Calculated properties

KAuCdS2 (P2/c, No. 13), -0.5% [100] uniaxial strain by r2SCANh => computed E_g (direct) 3.403 eV
Ga2Si2S5O (Cm, No. 8) by HSE06 hybrid DFT => computed E_g (direct) 2.204 eV
C7H8N4S (P21, No. 4), -3% biaxial strain in (001), no Poisson relaxation by HSE06+D3 => computed E_g (direct) 3.830 eV
Pb5SnS5Se (Pm, No. 6) by HSE06 hybrid DFT (remark: doubtful: the cell may not be fully relaxed) => computed E_g (direct) 0.481 eV
Cs2YScSe4 (P-3m1, No. 164), +3.6% (11-20) biaxial strain by WC => computed E_g (direct) 1.786 eV
In6WO12 (R-3, No. 148), +1.5% (11-20) biaxial strain by CAM-B3LYP => computed E_g (direct) 6.701 eV
ordered Hf0.75Zr0.25S2 (R-3m, No. 166), ε = +3.6% along [1-100], all other strain components zero by r2SCAN+D3(BJ) => computed E_g (direct) 1.315 eV
YScInN3 (Imm2, No. 44) by DFT-LDA => computed E_g (direct) 1.443 eV